We ran transition-state theory on ωB97M-V//r2SCAN+rVV10 on tricarbonyl(trimethylenemethane)ruthenium adsorbed on a full inhibitor layer of bis(dimethylamino)dimethylsilane (bound by SiMe2(NMe2)2 + H* → SiC4H12N* + C2H7N; 3.1 per nm²), less one molecule per cell, on amorphous Ta2O5 surface with an OH density of 4.7 nm⁻² (A = 1.27 nm² per cell) (remark: not checked against measurements; one patch of a glass that a learned potential made; the slab has a lower form; with estimated vibrations) and found that its log10 of the rate constant of molecular desorption in s⁻¹ (150 °C) is 12.2.

When Hhfac adsorbed on Rh(111) (Hhfac: hexafluoroacetylacetone (enol)) is calculated with rev-vdW-DF2 (remark: this method missed its lab check on binding energies), the harmonic free energy of adsorption at 10 Pa (200 °C) is -0.41 eV, the harmonic free energy of adsorption at 10 Pa (300 °C) is -0.10 eV and the harmonic free energy of adsorption at 10 Pa (400 °C) is 0.20 eV.

We ran LAK + defect scattering theory on a substitutional Pt dopant in Al [Fm-3m] and found that its residual resistivity in the dilute limit is 3.29 μΩ cm per at.%.

We ran r2SCAN meta-GGA on an O atom (neighbours Ga at 1.79 Å (which has 4 O), Zn at 1.92 Å (3 O), Zn at 1.93 Å (4 O); 2.71 Å from the defect) at an O vacancy (charge 0; the missing O was bonded to 1 Ga and 2 Zn; nearest metals Ga at 1.6 Å, Zn at 1.6 Å, Zn at 1.7 Å, Zn at 3.2 Å and Ga at 3.3 Å) in amorphous Ga-Zn oxide (Ga:Zn = 1:5) (remark: such values missed their lab check; a learned potential made the glass) and found that its quadrupole coupling C_Q of ¹⁷O is 3.89 MHz and its field-gradient asymmetry η is 0.67.

We ran harmonic transition-state theory on r2SCAN+rVV10//rev-vdW-DF2 on CH2C* → CHC* + H* on the N-terminated ε-TaN(10-11) surface (remark: the same calculation in rev-vdW-DF2 missed its lab check on barriers) and found that its log10 of the forward rate constant in s⁻¹ (200 °C) is 8.1, its log10 of the forward rate constant in s⁻¹ (300 °C) is 8.9, its log10 of the forward rate constant in s⁻¹ (400 °C) is 9.5 and its log10 of the backward rate constant in s⁻¹ (300 °C, per site at unit coverages) is 3.2.

When a rocksalt SrO/BaO (110) superlattice (cation planes per layer: 1 and 1 alternating, stress: 0, space group: P4mm, axes: pseudocubic, a ≤ b) is calculated with DFT (PBEsol) (remark: the same calculation in r2SCAN+rVV10 missed its lab check; functionals disagree on how polar it is; the cell is polar, so this may be a frozen ferroelectric's response), the soft-mode frequency along a is 92 cm-1, the soft-mode frequency along b is 92 cm-1, the soft-mode frequency along c is 157 cm-1, the soft-mode share of the ionic permittivity along a is 0.55, the soft-mode share of the ionic permittivity along b is 0.55 and the soft-mode share of the ionic permittivity along c is 0.38.

When W(NtBu)2(NMe2)2 adsorbed on Ru(0001), with a quarter layer of O in hcp hollows (2×2) (associative (non-dissociative) adsorption at 0.57 nm⁻²) is calculated with rev-vdW-DF2, the shortest bond from adsorbate W to surface Ru is 2.67 Å.

When a free pair of neutral lithium and platinum atoms (lowest-lying state found, unrestricted orbitals) is calculated with scalar-relativistic r2SCAN, the expectation value of S² (0.125 Å apart) is 0.75, the expectation value of S² (0.15 Å apart) is 0.75, the expectation value of S² (0.2 Å apart) is 0.75, the expectation value of S² (0.25 Å apart) is 0.75, the expectation value of S² (0.3 Å apart) is 0.75 and the expectation value of S² (0.35 Å apart) is 0.75.

We ran HSE06 hybrid DFT on a Hf atom occupying an As lattice site in alpha-As2Te3 (Wyckoff position 4i, 6-fold coordinated by Te, average bond length 2.87 Å) (remark: this method missed its lab check) and found that its highest stable charge is 1 e and its lowest stable charge is 0.00 e.

We ran a mean-field microkinetic model on rev-vdW-DF2 (worse than guessing on published processes) on thermal atomic layer deposition of RhSi from Rh(CH2CHCH2)3 and then Si3H8 on the silicon-terminated RhSi(011) surface (MnP structure, b < a < c) (doses: 10 Pa for 2 s then 100 Pa for 10 s, with 5 s purges) (remark: this model missed its lab check; growth from the precursor alone may be false; the precursor already loosens a ligand as it lands; the model has no sink for the precursor's carbon, so any that stays limits growth; rests on which adsorbates are assumed to crowd each other; the precursor may go on decomposing, so the real window may end far lower; the film may be impure) and found that its lowest temperature of the ALD window (scanned from 50 to 400 °C) is 300 °C.

We ran PBEsol + harmonic transition-state theory on rescaled r2SCAN geometries and vibrations on C_{i} migration in TiAl intermetallic [P4/mmm] (along the fastest axis, parallel to the (001) plane, CH4 and H2 partial pressures of 1 bar each, dilute-solution approximation, compound formation neglected) (remark: not checked against measurements; run without spin, though r2SCAN would give the crystal moments; reaching this path from the most stable site may cost more; beyond the dilute limit, so only a formal value) and found that its log10 of the permeability in atoms/(m s) (100 °C) is -8.0, its log10 of the permeability in atoms/(m s) (400 °C) is 8.0 and its log10 of the permeability in atoms/(m s) (800 °C) is 15.8.

When an O atom (bonded to 4 Zn; 3.01 Å from the defect) at an O vacancy (charge +2; the missing O was bonded to 3 In and 1 Zn; nearest metals In at 2.2 Å, In at 2.4 Å, Zn at 2.5 Å, In at 2.5 Å and Zn at 3.1 Å) in amorphous InGaZnO4 is calculated with r2SCAN meta-GGA (remark: not checked against measurements; a learned potential made the glass; without the cell's charged background, about 0.2 eV higher per unit of positive charge; with the core hole its sign may differ), the initial-state O 1s binding-energy shift (relative to its element's mean in the defect-free film) is 0.54 eV and the initial-state O 1s binding-energy shift (relative to the same atom without the defect) is 0.54 eV.

We ran transition-state theory on rev-vdW-DF2//r2SCAN+rVV10 on MoCl5 adsorbed on a full inhibitor layer of pyridine (bound by pyridine → C5H4N* + ½ H2; 4.5 per nm²), less one molecule per cell, on bare TiN(100) (1.78 nm² cell) (remark: not checked against measurements; with estimated vibrations) and found that its Arrhenius activation energy of molecular desorption (400 °C) is 2.36 eV, its log10 of the rate constant of molecular desorption in s⁻¹ (250 °C) is -3.5, its log10 of the rate constant of molecular desorption in s⁻¹ (400 °C) is 1.6 and its log10 of the rate constant of molecular desorption in s⁻¹ (550 °C) is 4.8.

When gaseous Ti(NMe2)2 (name: bis(dimethylamido)titanium) is calculated with ωB97M-V//ωB97X-D3(BJ) (remark: spin-contaminated), the change in the anion's energy on relaxing from the neutral's geometry is -0.08 eV.

When the reaction N-H* + Si2H6 → N-SiH3* + SiH4 on a-Si2N2O with NH2, OH and NH surface densities of 1.7, 3.4 and 3.4 nm⁻² (A = 1.18 nm² per cell) is calculated with ωB97M-V//r2SCAN+rVV10 (remark: r2SCAN+rVV10 missed its lab check on barriers; its edge-sharing tetrahedra may be unusually reactive; one patch of a glass that a learned potential made; the slab has a lower form), the activation barrier (from the adsorbed state) is 1.81 eV and the transition-state energy (relative to the separated reactants) is 1.26 eV.

When a single gas-phase pair of neutral Ba atoms (lowest-lying state found, unrestricted orbitals) is calculated with scalar-relativistic r2SCAN, the net number of unpaired spins (1 Å apart) is 2, the net number of unpaired spins (1.1 Å apart) is 2, the net number of unpaired spins (1.2 Å apart) is 2, the net number of unpaired spins (1.3 Å apart) is 4, the net number of unpaired spins (1.4 Å apart) is 6 and the net number of unpaired spins (1.5 Å apart) is 6.

We ran ωB97M-V//r2SCAN+rVV10 with a CCSD(T) cluster correction on the reaction O-SiH2(NEt2)* + NH3 → O-SiH2(NH2)* + HNEt2 (co-reactant's ligand exchange; following O-H* + SiH2(NEt2)2 → O-SiH2(NEt2)* + HNEt2; the grafted Si is bonded to one O of the surface) on hydroxylated α-cristobalite SiO2(101) with 4.9 single silanols per nm² (A = 1.63 nm² per surface cell) (remark: not checked against measurements) and found that its adsorption energy before reaction (negative if bound) is -0.48 eV, its reaction energy (from the separated reactants to the separated products) is 0.13 eV, its reaction energy (from the separated reactants to the adsorbed products, before desorption) is -0.36 eV and its desorption energy of the gaseous product is 0.49 eV.

We ran rev-vdW-DF2 on dissociation of adsorbed P2 into 2 adsorbed P atoms on Al/Ir-terminated IrAl(110) (remark: this method missed its lab check; an adsorbate's atoms are at most weakly bonded to each other; no saddle, and the path may rise further) and found that its energy of the proposed path's top above the adsorbed reactant is 0.05 eV.

We ran DFT-LDA on Hf0.5Zr0.5O2 (polar orthorhombic, No. 29) doped with Nb on 6.25% of cation sites and N on 3.12% of anion sites (stress-free, single Hf15Zr15Nb2O62N2 special quasirandom structure, collective polarization reversal through the Pbcm intermediate with oxygen crossing the cation planes) (remark: the same calculation in r2SCAN+rVV10 missed its lab check; real films switch at far lower fields) and found that its intrinsic coercive field from the path's steepest slope (forward) is 16.4 MV/cm and its intrinsic coercive field from the path's steepest slope (backward) is 16.3 MV/cm.

When an isolated pair of neutral Cr and As atoms (lowest electronic state found, head-on collision, by centre-of-mass energy) is calculated with scalar-relativistic PBE0 (remark: not checked against measurements), the distance of closest approach (at 1000 eV) is 0.540 Å and the distance of closest approach (at 3000 eV) is 0.381 Å.

When Mn(CO)4(NO)(s) (2 formula units per primitive cell of the C2/c molecular crystal) is calculated with rev-vdW-DF2 (remark: this method missed its lab check on differences between like compounds; probably too high, as the crystal has no thermal expansion or disorder; the crystal's bond lengths may be wrong, to judge by measurements), the sublimation entropy at 298 K and 1 bar is 191 J/(mol K).

We ran optB88-vdW//rev-vdW-DF2 on SiCl3CH3* → SiCl2CH3* + Cl* on the Si-terminated C54-TiSi2(111) surface (remark: the same calculation in rev-vdW-DF2 missed its lab check) and found that its activation barrier from the adsorbed reactant is 0.78 eV and its energy of the transition state relative to the gas-phase reactant is 0.27 eV.

When the reaction Al* + 3 F* + CH3CN(g) → Al vacancy + AlF3(CH3CN)(g) at a top Al atom (originally bonded to 3 O and 3 F) on fluorinated α-Al2O3(0001) with 15.3 F/nm² (surface area of 1.37 nm² per cell) is calculated with HSE06-D3(BJ)//r2SCAN+rVV10 (remark: not checked against measurements), the overall reaction energy per atom removed is 3.17 eV.

When the reaction COH* → CO* + H* on Al/Ni-terminated NiAl(110) is calculated with harmonic transition-state theory on rev-vdW-DF2 (remark: this method missed its lab check on barriers), the log10 of the forward rate constant in s⁻¹ (200 °C) is 4.0, the log10 of the forward rate constant in s⁻¹ (300 °C) is 5.5, the log10 of the forward rate constant in s⁻¹ (400 °C) is 6.6 and the log10 of the backward rate constant in s⁻¹ (300 °C, per site at unit coverages) is -5.2.